Compound, Symmetry, Functional, Result
BaNi₂Cu, "R-3m, #166", r2SCAN, bare Drude plasma energy 4.36 eV; smallest principal value of unscreened ħω_p 2.03 eV; first (lowest) plasmon energy 16.75 eV; localized surface plasmon resonance quality factor −ε_1/ε_2 at 633 nm 0.25; opaque-surface solar absorptance α_sol 44 %; daylight transmittance of a 10 nm film 36 %
Na₃NiOs₂O₉, "P-3m1, #164", HSE06, calculated band gap 0.00 eV